Computed values

two-atom system of uncharged Re and Tl in free space, lowest state found, E(AB) − E(A) − E(B) by scalar-relativistic ωB97M-V (remark: not checked against measurements; lacks spin-orbit coupling, which matters here) => two-body interaction energy at 1.2 Å separation 143.7 eV, two-body interaction energy at 1.3 Å separation 95.28 eV, two-body interaction energy at 1.4 Å separation 63.99 eV, two-body interaction energy at 1.5 Å separation 42.97 eV, two-body interaction energy at 1.6 Å separation 28.66 eV, two-body interaction energy at 1.8 Å separation 12.33 eV